Computed values

With HSE06, we obtain for trigonal HfVS2Se2 (space group P-3m1) (remark: doubtful: it includes the strain energy of another functional's geometry) an E_f of -1.28 eV/atom. With LDA, we obtain for Rh3Ni4 (space group C2/m) (remark: doubtful: it includes the strain energy of another functional's geometry) an E_f of 0.08 eV/atom. Calculations on orthorhombic Ca2GeSb2 (space group Cmc21) with r2SCAN yield an E_f of -0.76 eV/atom. Calculations on In2GaP2As (space group Imm2) with PET-OMat-S (machine-learned potential) yield an E_f of -0.26 eV/atom. With LAK, we obtain for thortveitite (Sc2Si2O7) an E_f of -3.50 eV/atom. With r2SCAN, we obtain for tetragonal K2MnFCl4 (space group P4/mmm) an E_f of -2.09 eV/atom. Calculations on hexagonal Cu2NI (space group P-6m2) with PBEsol yield an E_f of 0.75 eV/atom. With r2SCAN, we obtain for orthorhombic Cu4Cd2SiGeS8 (space group Amm2) an E_f of -0.59 eV/atom. With PBEsol, we obtain for rhombohedral PbLaBiZrO6 (space group R3) an E_f of -2.44 eV/atom. Calculations on Al2BN2P (space group P3m1) with LDA (remark: doubtful: it includes the strain energy of another functional's geometry) yield an E_f of -1.04 eV/atom. With HSE06, we obtain for tetragonal Sn2ZrO4 (space group P42/mbc) an E_f of -2.18 eV/atom. Calculations on Ge2Si3 (space group Imma) with LAK (remark: doubtful: it includes the strain energy of another functional's geometry) yield an E_f of 0.03 eV/atom.